First-principles data

ZnIn₂SSe₃ (space group P1, triclinic), neutral antisite selenium on the sulfur sublattice, 35 atoms per supercell by DD-r²SCANH => computed width of the largest electronic gap close to EF 2.423 eV, computed HOMO-LUMO energy gap ΔEHL 2.423 eV
tin bismuth selenide (SnBiSe) (space group P3m1, trigonal) by rVV10 => volume 32 A^3/atom
ordered CaBiO₂I₀.₇₅Br₀.₂₅ (space group Cm, monoclinic) by HSE06 => computed bandgap energy 3.9 eV
Y25Sb5Se18Cl2 (space group C2), close pair by PET-MAD-S 1.6 (machine-learned potential) => defect–defect interaction energy (negative if attractive) -0.150 eV
yttrium lutetium oxide (YLuO₃) (space group R3c, rhombohedral) by r²SCAN+D3(BJ) => volume 14 A^3/atom
Ta₃Al₂ intermetallic (space group P4/mbm, tetragonal) by PBEsol => DOS near EF (about ±0.2 eV) 0.312 states/eV per atom, arithmetic mean of the Voigt and Reuss shear moduli 116.1 GPa, VRH Young's modulus 288.0 GPa, stiffness matrix element C11 328.6 GPa, stiffness matrix element C12 111.0 GPa, stiffness matrix element C13 126.9 GPa
rhodium nickel germanide (Rh₂NiGe) (space group Fm3̄m, cubic), (110) facet, 6.2 Å thick film by vdW-DF-C09 (remark: doubtful: it includes the strain energy of another functional's geometry) => γ_surf 2.1 J/m^2
titanium tantalum oxide (TiTaO₄) (space group P2/c, monoclinic), (010) facet, 16.9 Å thick film by PBEsol => net magnetization 0.2 μ_B/atom
(010)-oriented ordered Mg₀.₅Cd₀.₅S surface (space group Cm, monoclinic), 10.2 Å thick film by r2SCAN => conduction band minimum below the vacuum level 3.6 eV
AgNCO (space group P2₁/m, monoclinic), selenium atom occupying a nitrogen lattice site, 1 in every 12 substituted by rVV10 => ΔE_sub 2.8 eV
iron cobalt boride (FeCo₂B) (space group Pnma, orthorhombic) by HISS (remark: doubtful: the cells may be in different spin or electronic states, so their differences needn't come from the stated change) => net magnetization 1.5 μ_B/atom
IrCuAl2 (space group Cmme), Si substituting for Al (12-fold site), 1 in 24 by LDA => DOS near EF (about ±0.4 eV) 0.143 states/eV per atom
CuGa₅ intermetallic (space group I4/mcm, tetragonal), neutral gallium-site vacancy (10-fold site), 24 atoms per supercell by LDA (remark: doubtful) => DOS near EF (about ±0.4 eV) 0.273 states/eV per atom
Ge8SSe2Te5 (space group Pm), neutral Te-on-Se antisite (3-fold site), 32-atom cell, from the pure elements by r2SCAN => E_f 0.3 eV
CuSbF6 (space group Fm-3m), neutral Cu-on-Sb antisite, 32-atom cell, from the pure elements by r2SCAN (remark: doubtful) => E_f 3.1 eV
Nb₂W₃Mo₄ intermetallic (space group P3̄m1, trigonal) by PET-OMat-S (machine-learned potential) => stiffness matrix element C44 122.2 GPa, ν_VRH 0.311, polycrystalline longitudinal sound velocity 5.600 km/s, transverse wave speed cT in a polycrystalline solid 2.933 km/s, ΘD (elastic) 384.6 K